| crystal | symmetry | system | method | work function [eV] |
|---|---|---|---|---|
| Mo2N3 (molybdenum nitride) | Cmcm, No. 63 | (021) facet | GGA-PBEsol | 5.40 |
| Ni2ZnSn2 | P-3m1 | (01-12) surface, no spin | r2SCAN meta-GGA | 4.62 |
| Al2F7Lu2S2(110) surface | I4/mmm, No. 139 | - | r2SCAN meta-GGA | 3.89 |
| PrNiGe2 (praseodymium nickel germanide) | Cmcm, No. 63 | (001) facet, non-spin-polarized | r2SCAN meta-GGA | 3.94 |
| ordered ZrFeGe0.5Si0.5(011) surface | Pmma, No. 51 | - | r2SCAN meta-GGA | 3.85 |
| YbNiRhAs2 | P4/nmm | (101) surface, no spin | r2SCAN meta-GGA | 3.38 |
| Mn5Si (manganese silicide) | C2/m, No. 12 | (010) facet | r2SCAN meta-GGA | 4.40 |
| Ba2Sc8Ir5Cu3 | I4/mmm | (001) surface | GGA-PBEsol | 2.33 |
| h-Al2Ti(100) surface | - | - | r2SCAN meta-GGA | 4.32 |
| intermetallic Pr3Tm2Ru2(100) surface | C2/c, No. 15 | - | r2SCAN meta-GGA | 2.36 |
| intermetallic CaYNiGa3(001) surface | P-4m2, No. 115 | non-spin-polarized | GGA-PBEsol | 2.60 |
| intermetallic MgAu2(112) surface | I4/mmm, No. 139 | - | r2SCAN meta-GGA | 4.20 |
| Al3CrFeMnSi3(001) surface | C2/m, No. 12 | non-spin-polarized | r2SCAN meta-GGA | 3.10 |
| Ni3Ga4 | R-3m | (01-15) surface, no spin | r2SCAN meta-GGA | 4.52 |
| intermetallic RhBi(001) surface | P4/nmm, No. 129 | - | optB86b-vdW | 3.93 |
| rock-salt lanthanum monotelluride(100) surface | - | - | r2SCAN+rVV10 | 2.86 |
| TiAgB (titanium silver boride) | P-3m1, No. 164 | (0001) facet | r2SCAN meta-GGA | 3.51 |
| TlPd2O4 (thallium palladium oxide) | I41/a, No. 88 | (110) facet | r2SCAN meta-GGA | 5.92 |
| MnFe2B (manganese iron boride) | Pnma, No. 62 | (201) facet | r2SCAN meta-GGA | 4.42 |
| intermetallic LiAl3(114) surface | I4/mmm, No. 139 | - | r2SCAN meta-GGA | 3.93 |
| TiPdSi | Pnma | (001) surface | r2SCAN meta-GGA | 4.24 |
| intermetallic ZrIr(010) surface | Cmcm, No. 63 | - | r2SCAN meta-GGA | 3.84 |
| Ge2SeTe2(010) surface | Cmc21, No. 36 | - | r2SCAN+rVV10 | 4.70 |
| intermetallic FeIr2Be(111) surface | Fm-3m, No. 225 | - | r2SCAN meta-GGA | 4.96 |